Calculated properties

CoNi5Ge3 (Amm2)
functional: MACE-MPA-0 (machine-learned potential)
lowest optical phonon at the zone centre (negative if imaginary): 91.43 cm⁻¹

W4PtGaS8 (F-43m)
functional: PET-OMat-S (machine-learned potential)
lowest optical phonon at the zone centre (negative if imaginary): -90.48 cm⁻¹

In3Ga4Sb6As (Cm)
functional: PET-OMat-S (machine-learned potential)
lowest optical phonon at the zone centre (negative if imaginary): 33.47 cm⁻¹

Cs2TaBr6 (Fm-3m)
functional: BEEF-vdW
lowest optical phonon at the zone centre (negative if imaginary): 32.71 cm⁻¹

ordered AlSe0.5S0.5 (R3m)
functional: rev-vdW-DF2
lowest optical phonon at the zone centre (negative if imaginary): 75.21 cm⁻¹

NbCoNi (Cmcm)
functional: MACE-MPA-0 (machine-learned potential)
lowest optical phonon at the zone centre (negative if imaginary): 99.84 cm⁻¹

CdHg2ZnS4 (P3m1)
functional: AM05
lowest optical phonon at the zone centre (negative if imaginary): 20.24 cm⁻¹

RbNa2Bi (Pmmn)
functional: r²SCAN
lowest optical phonon at the zone centre (negative if imaginary): 44.54 cm⁻¹

Sr4Al5Si (Amm2)
functional: SevenNet-0 (machine-learned potential)
lowest optical phonon at the zone centre (negative if imaginary): 41.40 cm⁻¹

Nb2WVO8 (Cmmm)
functional: SevenNet-0 (machine-learned potential)
remark: not the ground state
lowest optical phonon at the zone centre (negative if imaginary): -363.1 cm⁻¹

YPdGeSi (Cmcm)
functional: PET-OMat-S (machine-learned potential)
lowest optical phonon at the zone centre (negative if imaginary): 47.43 cm⁻¹

LiGeBiTe3 (P3m1)
functional: GAM
lowest optical phonon at the zone centre (negative if imaginary): 15.30 cm⁻¹

PbZnTe2 (R3m), +1% (0001) biaxial strain
functional: HSE06+D3
lowest optical phonon at the zone centre (negative if imaginary): 19.53 cm⁻¹

La3Pd4Cu4 (Immm)
functional: GGA-PBEsol
lowest optical phonon at the zone centre (negative if imaginary): 35.93 cm⁻¹

Pt4AgZn3 (I4/mmm)
functional: SevenNet-l3i5 (machine-learned potential)
lowest optical phonon at the zone centre (negative if imaginary): 60.61 cm⁻¹

Cu2ZnSiSSe3 (P1)
functional: PET-MAD-S 1.6 (machine-learned potential)
lowest optical phonon at the zone centre (negative if imaginary): 56.72 cm⁻¹

cinnabar-type mercuric selenide
functional: r2SCAN+D3(BJ)
lowest optical phonon at the zone centre (negative if imaginary): 29.23 cm⁻¹

SrNi3O4 (Cmmm)
functional: MACE-MPA-0 (machine-learned potential)
lowest optical phonon at the zone centre (negative if imaginary): 79.35 cm⁻¹

ZrTiPd2Si2 (P-4m2)
functional: GGA-PBEsol
lowest optical phonon at the zone centre (negative if imaginary): 125.6 cm⁻¹

TiNb2Mo3 (Cmmm)
functional: PET-MAD-S 1.6 (machine-learned potential)
lowest optical phonon at the zone centre (negative if imaginary): 124.7 cm⁻¹

C8H6N2S6 (P21/c), 1.5 GPa
functional: PET-OMat-S+D3(BJ) (machine-learned potential)
lowest optical phonon at the zone centre (negative if imaginary): 59.14 cm⁻¹

C11H15CuCl2N2O2 (P1), 2 GPa
functional: rVV10
remark: doubtful: the cell isn't fully relaxed
lowest optical phonon at the zone centre (negative if imaginary): 50.35 cm⁻¹

Ti6N6TeS2 (P-31m)
functional: HSE
lowest optical phonon at the zone centre (negative if imaginary): -168.9 cm⁻¹

TaMo2 (Fd-3m)
functional: GGA-PBEsol
lowest optical phonon at the zone centre (negative if imaginary): 108.4 cm⁻¹